First-principles data

RbFePtF6 (rubidium iron platinum fluoride) (F-43m) | r2SCAN+U | theoretical band gap: 1.85 eV
Hf3GeO8 (Pca21) | HSE06 | theoretical band gap: 5.29 eV
Be4Cl3F5 (P1) | r²SCAN | theoretical band gap: 6.91 eV
HgCdSe2 (C2/c), start: r²SCAN | GW (G0W0@r2SCAN) | theoretical band gap: 1.89 eV
LiCoCuSi (lithium cobalt copper silicide) (F-43m) | r²SCAN | theoretical band gap: 0.00 eV
CoAlO4H2 (P21/m) | r2SCAN+rVV10 | theoretical band gap: 1.81 eV
NaTlI2 (I4/mcm) | HSE06 | theoretical band gap: 2.39 eV
NO2 (P21/m) | HSE06 | theoretical band gap: 3.27 eV
I6BrCl (P1) | HSE06 | theoretical band gap: 1.93 eV
Li2AlMoO4 (P2/c) | r2SCAN+U | theoretical band gap: 2.96 eV
KTlAg2S2 (potassium thallium silver sulfide) (P4/nmm) | HSE06 | theoretical band gap: 1.23 eV
RbCuF4 (rubidium copper fluoride) (I4/mcm) | HSE06 | theoretical band gap: 3.43 eV
Li2CaTiO4 (lithium calcium titanium oxide) (I-42m) | r²SCAN | theoretical band gap: 4.98 eV
CaHgO2 (R-3m) | DD-r2SCANH with spin-orbit coupling | theoretical band gap: 4.75 eV
YF3 (Pm-3m) | r²SCAN | theoretical band gap: 7.99 eV
RbPdF4 (P4/mmm) | r²SCAN | theoretical band gap: 0.00 eV
Cd2GeS4 (I-4) | HSEsol | theoretical band gap: 2.78 eV
Na3PdSb (sodium palladium antimonide) (P213) | HSE06 | theoretical band gap: 0.00 eV
Ta5ZnB4 (tantalum zinc boride) (P4/m) | PBE | theoretical band gap: 0.00 eV
CoMoCl6 (P1) | r2SCAN+U+rVV10 | theoretical band gap: 0.97 eV
Au2AgSI (P21) | r2SCAN+rVV10 | theoretical band gap: 1.43 eV
Na2SrP2 (I4/mmm) | HSE06 | theoretical band gap: 0.28 eV
Gd2S3-type Sc2O3 (Pnma) | HSE06 | theoretical band gap: 4.04 eV; vs experiment: Sc2O3 (Ia-3): band gap 6.0 eV (approximate)
chalcopyrite FeCuS2 | HSE06 | theoretical band gap: 1.58 eV; vs experiment: band gap 0.53 eV (chalcopyrite)